Q: What does HSE06 give for rock-salt magnesium selenide?
A: The mean atomic volume is 20.4 A^3/atom.

Q: What does r²SCANh give for Li$_{3}$Ta$_{3}$OS$_{2}$F$_{12}$ (space group P4/n, tetragonal)?
A: The calculated bandgap is 4.54 eV.

Task: estimate the r²SCAN result for ordered CdSiAs$_{0.5}$P$_{1.5}$ (space group C2, monoclinic).
Answer: ΔH$_{f}$ -0.27 eV/atom

Task: estimate the Boltzmann equation in r²SCAN result for CsRbLa2Si2O8 (space group P21) (temperature: 300).
Answer: Tr(κ$_{L}$)/3 (r2SCAN, T = 300 K) 1.31 W/(m·K), 300 K lattice thermal conductivity (LTC) in the lowest-κ direction from r2SCAN Boltzmann transport calculations 1.12 W/(m·K), max/min LTC anisotropy at 300 K (DFT-r2SCAN + BTE) 1.30, average phonon linewidth-to-frequency ratio at 300 K from the Boltzmann transport equation with r2SCAN 2.60 % and off-diagonal fraction κ$_{OD}$/κ$_{L}$ at 300 K (BTE, r2SCAN) 24.00 %

Task: estimate the Meep, on r²SCAN result for lutetium dodecaboride (LuB$_{12}$) (space group Fm$\bar{3}$m, cubic).
Answer: extinction ratio of the wire-grid polariser at a wavelength of 365 nm 23.9 dB and wire-grid transmittance T at λ = 365 nm 67 %

Q: What does r²SCAN+rVV10 give for La$_{2}$ThO (space group P4/nmm, tetragonal)?
A: The shear modulus of elasticity is 40 GPa and the Young's modulus of elasticity is 97 GPa.

Q: What does r²SCAN give for PbZnO$_{2}$ (space group Pbca, orthorhombic) (temperature: 300)?
A: The directionally averaged lattice thermal conductivity κ$_{l}$ at 300 K for a monoisotopic composition (Peierls–Boltzmann equation, r2SCAN) is 0.91 W/(m·K), the four-phonon (4ph) share of scattering among the phonons responsible for heat transport at 300 K from the Peierls–Boltzmann equation in r2SCAN is 26.3 % and the phonon MFP at 50% of cumulative κ$_{L}$ at 300 K from the Boltzmann transport equation with r2SCAN is 13.8 nm.

Task: estimate the r²SCAN result for NdTiTaO$_{6}$ (space group Pna2$_{1}$, orthorhombic) (temperature: 300).
Answer: r2SCAN-BTE phonon thermal conductivity at 300 K, maximised over all directions 6.90 W/(m·K), directionally averaged lattice thermal conductivity κ$_{l}$ at 300 K for a monoisotopic composition (Peierls–Boltzmann equation, r2SCAN) 5.08 W/(m·K), four-phonon (4ph) share of scattering among the phonons responsible for heat transport at 300 K from the Peierls–Boltzmann equation in r2SCAN 5.0 %, phonon MFP at 50% of cumulative κ$_{L}$ at 300 K from the Boltzmann transport equation with r2SCAN 40.4 nm, lattice thermal conductivity along the a axis at 300 K from the Boltzmann transport equation with r2SCAN 3.48 W/(m·K) and κ$_{lat}$,b (300 K, BTE, r2SCAN) 4.65 W/(m·K)

Task: estimate the r²SCAN result for Li$_{2}$SiN$_{4}$S (space group I$\bar{4}$, tetragonal).
Answer: total magnetic moment per atom 0.00 Bohr magnetons per atom

Q: What does r²SCAN give for the (11-20) surface of BaHfS3 (space group R-3)?
A: The γ$_{surf}$ is 0.45 J m⁻².

Q: What does r²SCAN give for corundum-type Mg$_{4}$Ta$_{2}$O$_{9}$?
A: The shear modulus of elasticity is 86 GPa and the Young's modulus of elasticity is 219 GPa.

Q: What does r²SCAN with independent particles and HSE06's gap give for YHfZrPt$_{2}$AuSb$_{4}$ (space group I2$_{1}$2$_{1}$2$_{1}$, orthorhombic)?
A: The spread in the absorption edge across light polarizations is 0.12 eV, the electronic contribution to the relative permittivity at the independent-particle level is 24.22, the theoretical maximum solar cell efficiency for a film 30 nm thick is 16.6 % and the optical absorption coefficient α at 589 nm is 63.56 per μm.

Q: What does Boltzmann equation in PET-MAD, on a structure that the potential relaxed and DFT didn't give for Tl$_{2}$Pd$_{3}$Se$_{4}$ (space group Fmmm, orthorhombic) (temperature: 300)?
A: The mode-averaged relative phonon linewidth ⟨Γ/ω⟩ (MLFF + BTE, 300 K) is 9.20 %.

Task: estimate the HSE06 result for Rb3Sc(PO4)2 (space group P-3m1).
Answer: calculated bandgap 6.21 eV

Q: What does r²SCAN give for PbHfO$_{4}$ (space group Cmmm, orthorhombic)?
A: The K$_{0}$ is 183 GPa.

Q: What does derived from AMSET without the carriers' screening of phonons (r²SCAN's bands fitted to HSE06's, with spin-orbit coupling), and from the phonons' Boltzmann equation (r²SCAN+rVV10) give for ordered PbTe$_{0.5}$Se$_{0.5}$ (space group R$\bar{3}$m, rhombohedral) (temperature: 300)?
A: The ZT_max (n-type, T = 900 K, κ$_{ph}$ scaled from 300 K) is 0.84.

Q: What does Boltzmann equation in r²SCAN+rVV10, with Be's mass set to 3 give for BeAlB (space group F$\bar{4}$3m, cubic) (temperature: 300, grain: 20, mass of: Be, mass: 3.0) (remark: without scattering by electrons)?
A: The average lattice thermal conductivity at 300 K (BTE, r2SCAN) with the atomic mass of one element changed is 46.00 W/(m·K), the lattice thermal conductivity along the most conductive direction at 300 K (BTE, r2SCAN, atomic mass of one element changed) is 46.00 W/(m·K), the minimum over directions of the lattice thermal conductivity κ$_{l}$ at 300 K from r2SCAN Boltzmann transport with mass substitution on one element is 46.00 W/(m·K), the lattice thermal conductivity anisotropy κ$_{max}$/κ$_{min}$ at 300 K with one element's mass changed (BTE, r2SCAN) is 1.00, the direction-averaged κ$_{L}$ at 300 K without isotope scattering (r2SCAN phonon BTE, modified atomic mass for one element) is 46.83 W/(m·K) and the a-axis lattice thermal conductivity κ$_{lat}$ at 300 K with mass substitution on one element (r2SCAN, phonon BTE) is 46.00 W/(m·K).

Q: What does r²SCAN+rVV10 give for a (100)-oriented C15 Laves phase BaPd$_{2}$ surface (space group Fd$\bar{3}$m, cubic)?
A: The γ$_{surf}$ is 1.18 J m⁻².

In experiments on ThB4 (P4/mbm), the formation enthalpy is -217.6 kJ/mol (tetragonal, 298 K).
Q: What does r²SCAN give for thorium tetraboride (ThB$_{4}$) (space group P4/mbm, tetragonal)?
A: The ΔH$_{f}$ is -0.65 eV/atom.

Q: What does r²SCAN give for the (110) surface of AuSi2AsP2 (space group Cmc21)?
A: The ionisation energy is 5.44 eV.

Q: What does Boltzmann equation in PET-MAD, on a structure that the potential relaxed and DFT didn't give for lutetium borate (LuBO$_{3}$) (space group C2/c, monoclinic) (temperature: 300)?
A: The direction-averaged lattice thermal conductivity at 300 K from the phonon BTE with a machine-learning interatomic potential is 4.19 W/(m·K), the phonon thermal conductivity in the direction of highest conductivity at 300 K from Boltzmann transport calculations with an ML potential is 4.90 W/(m·K), the smallest principal value of the MLIP-based BTE lattice thermal conductivity tensor at 300 K is 3.53 W/(m·K), the max-to-min anisotropy ratio of the phonon thermal conductivity at 300 K from BTE calculations with a machine-learned force field is 1.39, the isotopically pure mean κ$_{L}$ at 300 K (MLIP, BTE) is 4.20 W/(m·K) and the mode-averaged relative phonon linewidth ⟨Γ/ω⟩ (MLFF + BTE, 300 K) is 2.46 %.

Task: estimate the r²SCAN result for a (011)-oriented La$_{12}$Ni$_{5}$Bi surface (space group Immm, orthorhombic) (spin polarisation off).
Answer: γ$_{surf}$ 0.82 J m⁻²

Task: estimate the r²SCAN+rVV10 result for LiInSe2 (space group I41/amd).
Answer: mean atomic volume 21.6 A^3/atom

Q: What does r²SCAN give for a (10$\bar{1}$7)-oriented ζ-V$_{4}$C$_{3}$ surface?
A: The γ$_{surf}$ is 1.93 J m⁻².

Q: What does r²SCAN give for Hf3SnO8 (space group Immm)?
A: The electron effective mass for density of states calculations is 0.61 m₀, the valence-band DOS effective mass is 1.93 m₀, the minimum interband spacing to the next-higher band over near-edge electron states is 1.39 eV, the lightest principal electron mass is 0.40 m₀, the heaviest principal electron mass is 1.31 m₀ and the splitting between the spin-up and spin-down conduction band minima is 0.00 eV.

Q: What does r²SCAN give for a (112)-oriented CoNiBe$_{2}$ surface (space group I4/mmm, tetragonal) (spin polarisation off)?
A: The γ$_{surf}$ is 3.20 J m⁻².

Q: What does AMSET without the carriers' screening of phonons (r²SCAN's bands fitted to HSE06's, with spin-orbit coupling) give for AgCuAl$_{2}$Se$_{4}$ (space group I$\bar{4}$2m, tetragonal)?
A: The ratio of POP to total scattering rate for electrons in the pristine crystal at T = 600 K is 94 %, the n-type power factor anisotropy at 600 K (AMSET, best-axis peak over worst-axis value at the same doping) is 1.3, the AMSET-calculated best-axis power factor (PF) at 600 K, maximized over electron concentration is 6.0 μW/(cm K²), the n-type electrical conductivity from AMSET at a carrier density of 10¹⁹ cm⁻³ and T = 600 K is 175 S/cm and the AMSET carrier mobility at an n-type doping level of 10¹⁹ cm⁻³ and T = 600 K is 109 cm2/V·s.

Task: estimate the r²SCAN result for a (331)-oriented Li$_{2}$NiSi surface (space group F$\bar{4}$3m, cubic) (spin polarisation off).
Answer: γ$_{surf}$ 1.03 J m⁻²

Q: What does r²SCAN+U give for LaCu$_{4}$Ti$_{2}$TaO$_{12}$ (space group P$\bar{1}$, triclinic)?
A: The ρ$_{calc}$ is 6.71 g/cm3.

Q: What does r²SCAN+rVV10 give for a (001)-oriented Sn$_{16}$Te$_{7}$O$_{40}$ surface (space group P1, triclinic)?
A: The γ$_{surf}$ is 0.14 J m⁻².

Task: estimate the HSE06 result for InSnAsSe (space group R3m, rhombohedral).
Answer: ΔH$_{f}$ -0.34 eV/atom

Task: estimate the vdW-DF3-opt2 result for TlBiS4 (space group P4/nbm).
Answer: ρ$_{calc}$ 6.20 g/cm3 and formation energy ΔE$_{cp}$ relative to the most competing phases 30 meV per atom